DFT results

Calculations on Sb<sub>Si</sub> in 4H-SiC in P6<sub>3</sub>mc (4H polytype, Si(h) site, q = +1, no phonon-carrier scattering, defect concentration 1×10²⁰ cm⁻³, directionally averaged) with HSE06 (partly with r2SCAN force constants) + T-matrix and Boltzmann transport (remark: the same calculation in r2SCAN missed its lab check on dopants that give free carriers; the defect's scattering is probably a little low; from a small supercell, whose images affect the defect strongly) yield a reduction of the lattice thermal conductivity at 300 K of 63 % and an added thermal resistivity at 300 K of 3.6 m K/kW. Calculations on Er on Si's site in β-Si3N4 in P63/m (charge -1, no free-carrier scattering, 1e20 defects/cm³, averaged over directions) with PBEsol (partly with r2SCAN force constants) + T-matrix and Boltzmann transport (remark: the same calculation in r2SCAN missed its lab check on dopants that give free carriers; the defect's scattering is probably a little low; this method makes the pure crystal's conductivity far too high; a defect's relative effect may be much too large) yield a reduction of the lattice thermal conductivity at 300 K of 74 %. Calculations on Bi<sub>P</sub> in zincblende InP (neutral, defect concentration 1 × 10²⁰ cm⁻³) with PBEsol (partly with r2SCAN force constants) + T-matrix and Boltzmann transport (remark: the same calculation in r2SCAN missed its lab check) yield a reduction of the lattice thermal conductivity at 300 K of 64 % and an added thermal resistivity at 300 K of 34 m K/kW. Calculations on Si on Sn's site in rutile SnO2 in P42/mnm (neutral, 1e20 defects/cm³, averaged over directions) with PBEsol (partly with r2SCAN force constants) + T-matrix and Boltzmann transport (remark: the same calculation in r2SCAN missed its lab check) yield a reduction of the lattice thermal conductivity at 300 K of 18 % and an added thermal resistivity at 300 K of 5.8 m K/kW. Calculations on Na<sub>i</sub> in corundum (Al<sub>2</sub>O<sub>3</sub>) (q = +1, defect density 1×10²⁰ cm⁻³, without phonon-carrier scattering, orientational average) with HSE06 (partly with r2SCAN force constants) + T-matrix and Boltzmann transport (remark: the same calculation in r2SCAN missed its lab check on dopants that give free carriers; the defect's scattering is probably a little low) yield a reduction of the lattice thermal conductivity at 300 K of 13 % and an added thermal resistivity at 300 K of 4.1 m K/kW. Calculations on Au<sub>Al</sub> in wurtzite AlN in P6<sub>3</sub>mc (charge state +1, 3 unpaired electrons, free-carrier scattering neglected, defect concentration 1 × 10²⁰ cm⁻³, directionally averaged) with HSE06 (partly with r2SCAN force constants) + T-matrix and Boltzmann transport (remark: the same calculation in r2SCAN missed its lab check on dopants that give free carriers; the defect's scattering is probably a little low; leaves out scattering by the defect's spin or reorientation; from a small supercell, whose images affect the defect strongly) yield a reduction of the lattice thermal conductivity at 300 K of 67 % and an added thermal resistivity at 300 K of 5.9 m K/kW. Calculations on interstitial Ni in zinc-blende GaAs in F-43m (neutral, 1e20 defects/cm³) with r2SCAN + T-matrix and Boltzmann transport (remark: this method missed its lab check) yield a reduction of the lattice thermal conductivity at 300 K of 42 % and an added thermal resistivity at 300 K of 17 m K/kW. With HSE06 (partly with r2SCAN force constants) + T-matrix and Boltzmann transport, we obtain for Ga<sub>Al</sub> in zincblende AlP in F-43m (neutral, defect concentration 1 × 10²⁰ cm⁻³) (remark: the same calculation in r2SCAN missed its lab check) a reduction of the lattice thermal conductivity at 300 K of 41 % and an added thermal resistivity at 300 K of 6.5 m K/kW. Calculations on Rh<sub>Ge</sub> in alpha-Ge (net charge -1 per defect, number density 1 x 10^20/cm^3, scattering by free charge carriers excluded) with PBEsol (partly with r2SCAN force constants) + T-matrix and Boltzmann transport (remark: the same calculation in r2SCAN missed its lab check on dopants that give free carriers; rough, as its electronic state depends on the k-points; the host's gap nearly or wholly closes in this functional; the force constants are rough; sensitive to a small gap between the defect's levels) yield a reduction of the lattice thermal conductivity at 300 K of 65 % and an added thermal resistivity at 300 K of 37 m K/kW. With r2SCAN + T-matrix and Boltzmann transport, we obtain for Cr on Ga's site in beta-Ga2O3 in C2/m (octahedral Ga site, neutral, 3 unpaired electrons, 1e20 defects/cm³, averaged over directions) (remark: this method missed its lab check; leaves out scattering by the defect's spin or reorientation; probably a little high, from the phonon mesh) a reduction of the lattice thermal conductivity at 300 K of 2.5 % and an added thermal resistivity at 300 K of 1.4 m K/kW. Calculations on Au<sub>Ge</sub> in zincblende GeSi in F-43m (ordered host, 1×10²⁰ defects per cm³ in charge state -1, excluding free-carrier scattering) with r2SCAN + T-matrix and Boltzmann transport (remark: this method missed its lab check on dopants that give free carriers; rough, as its electronic state depends on the k-points; the real, disordered material conducts heat much less well; sensitive to a small gap between the defect's levels) yield a reduction of the lattice thermal conductivity at 300 K of 79 % and an added thermal resistivity at 300 K of 29 m K/kW. With r2SCAN + T-matrix and Boltzmann transport, we obtain for Fe<sub>Zn</sub> in B4 ZnO (charge state +1, 5 unpaired electrons, free-carrier scattering neglected, defect concentration 1 × 10²⁰ cm⁻³, directionally averaged) (remark: this method missed its lab check on dopants that give free carriers; the defect's scattering is probably a little low; leaves out scattering by the defect's spin or reorientation) a reduction of the lattice thermal conductivity at 300 K of 7.5 % and an added thermal resistivity at 300 K of 1.7 m K/kW. Calculations on Ti<sub>Mg</sub> in B1 MgO (net charge +2 per defect, number density 1 x 10^20/cm^3, scattering by free charge carriers excluded) with PBEsol (partly with r2SCAN force constants) + T-matrix and Boltzmann transport (remark: the same calculation in r2SCAN missed its lab check on dopants that give free carriers; the defect's scattering is probably a little low) yield a reduction of the lattice thermal conductivity at 300 K of 20 % and an added thermal resistivity at 300 K of 4.6 m K/kW. Calculations on H<sub>O</sub> in monoclinic HfO<sub>2</sub> in P2<sub>1</sub>/c (O site with CN = 3, q = +1, defect conc. 1E20/cm3, excl. free-carrier scattering, direction-averaged) with PBEsol (partly with r2SCAN force constants) + T-matrix and Boltzmann transport (remark: the same calculation in r2SCAN missed its lab check on dopants that give free carriers; the defect's scattering is probably a little low; the host's anharmonic force constants fit less well than usual) yield a reduction of the lattice thermal conductivity at 300 K of 7.5 % and an added thermal resistivity at 300 K of 6.2 m K/kW. With PBEsol (partly with r2SCAN force constants) + T-matrix and Boltzmann transport, we obtain for a vacancy on In's site in bixbyite In2O3 in Ia-3 (C2-symmetric In site, charge -3, no free-carrier scattering, 1e20 defects/cm³) (remark: the same calculation in r2SCAN missed its lab check on dopants that give free carriers; the defect's scattering is probably a little low; the change in the bonds probably reaches beyond the atoms calculated; a lower structure may have been missed; this charge state may not be the stable one) a reduction of the lattice thermal conductivity at 300 K of 25 % and an added thermal resistivity at 300 K of 26 m K/kW. Calculations on As<sub>B</sub> in cubic BN (1 × 10²⁰ cm⁻³ defects in the +1 charge state, 1 unpaired electron each, excluding scattering by free carriers) with PBEsol (partly with r2SCAN force constants) + T-matrix and Boltzmann transport (remark: the same calculation in r2SCAN missed its lab check on dopants that give free carriers; the defect's scattering is probably a little low; leaves out scattering by the defect's spin or reorientation; from a small supercell, whose images affect the defect strongly) yield a reduction of the lattice thermal conductivity at 300 K of 64 % and an added thermal resistivity at 300 K of 2.1 m K/kW. With HSE06 (partly with r2SCAN force constants) + T-matrix and Boltzmann transport, we obtain for Bi on Si's site in diamond cubic Si in Fd-3m (charge +1, no free-carrier scattering, 1e20 defects/cm³) (remark: the same calculation in r2SCAN missed its lab check on dopants that give free carriers; from a small supercell, whose images affect the defect strongly) a reduction of the lattice thermal conductivity at 300 K of 65 % and an added thermal resistivity at 300 K of 11 m K/kW. Calculations on C<sub>Ga</sub> in zincblende GaSb (net charge +1 per defect, number density 1 x 10^20/cm^3, scattering by free charge carriers excluded) with r2SCAN + T-matrix and Boltzmann transport (remark: this method missed its lab check on dopants that give free carriers; the defect's scattering is probably a little low) yield a reduction of the lattice thermal conductivity at 300 K of 29 % and an added thermal resistivity at 300 K of 11 m K/kW. With r2SCAN + T-matrix and Boltzmann transport, we obtain for B<sub>i</sub> in cubic diamond (C) (neutral charge state, 1 unpaired electron, defect concentration 1 × 10²⁰ cm⁻³) (remark: this method missed its lab check; leaves out scattering by the defect's spin or reorientation) a reduction of the lattice thermal conductivity at 300 K of 72 % and an added thermal resistivity at 300 K of 1.1 m K/kW. With HSE06 (partly with r2SCAN force constants) + T-matrix and Boltzmann transport, we obtain for interstitial Ni in zinc-blende AlAs in F-43m (neutral, 1e20 defects/cm³) (remark: the same calculation in r2SCAN missed its lab check; rough, as an atom is too loosely held to be harmonic) a reduction of the lattice thermal conductivity at 300 K of 63 % and an added thermal resistivity at 300 K of 17 m K/kW. With r2SCAN + T-matrix and Boltzmann transport, we obtain for Ru<sub>Ga</sub> in wurtzite GaN (q = +1, defect density 1×10²⁰ cm⁻³, without phonon-carrier scattering, orientational average) (remark: this method missed its lab check on dopants that give free carriers; the defect's scattering is probably a little low) a reduction of the lattice thermal conductivity at 300 K of 41 % and an added thermal resistivity at 300 K of 2.9 m K/kW. With r2SCAN + T-matrix and Boltzmann transport, we obtain for Be<sub>Zn</sub> in zincblende ZnSe in F-43m (neutral, defect concentration 1 × 10²⁰ cm⁻³) (remark: this method missed its lab check; a lower structure may have been missed; this charge state may not be the stable one) a reduction of the lattice thermal conductivity at 300 K of 15 % and an added thermal resistivity at 300 K of 9.4 m K/kW. With r2SCAN + T-matrix and Boltzmann transport, we obtain for interstitial Al in cubic BAs in F-43m (charge +1, no free-carrier scattering, 1e20 defects/cm³) (remark: this method missed its lab check on dopants that give free carriers; rough, as its electronic state depends on the k-points) a reduction of the lattice thermal conductivity at 300 K of 91 % and an added thermal resistivity at 300 K of 7.3 m K/kW. With r2SCAN + T-matrix and Boltzmann transport, we obtain for Ga<sub>Be</sub> in alpha-BeO (q = +1, defect density 1×10²⁰ cm⁻³, without phonon-carrier scattering, orientational average) (remark: this method missed its lab check on dopants that give free carriers; the defect's scattering is probably a little low) a reduction of the lattice thermal conductivity at 300 K of 51 % and an added thermal resistivity at 300 K of 3.0 m K/kW.